Calculated properties

r2SCAN+D3(BJ) predicts that PtSeS (P2/m) has an energy of mixing from PtS2 and PtSe2 in the R-3m structure of 4.021 meV/atom.

PET-OMAD-S (machine-learned potential) predicts that ordered PtSe0.25S1.75 (Pm) (remark: doubtful: it includes the strain energy of another functional's geometry) has an energy of mixing from PtS2 and PtSe2 in the R-3m structure of 2.847 meV/atom.